Simulation summary

Task: estimate the scalar-relativistic Hartree-Fock result for the Fe–Ta pair (neutral atoms, isolated) (lowest electronic state found, head-on collision, by centre-of-mass energy) (remark: not checked against measurements).
Answer: distance of closest approach r0 at E = 300 eV 0.840 Å, distance of closest approach r0 at E = 1000 eV 0.636 Å and distance of closest approach r0 at E = 3000 eV 0.4606 Å